Computed values

H interstitial in low-density amorphous InGaZnO₄ (5.24 g/cm³), charge -1, with H bonded to Ga at 1.65 Å, In at 1.96 Å, and 2.48 Å from the nearest O
functional: DFT-r2SCAN
remark: a learned potential made the glass; this method's wavenumbers just missed their lab check
frequency of the highest harmonic H mode: 1748 1/cm
QTAIM charge of H: -0.47 e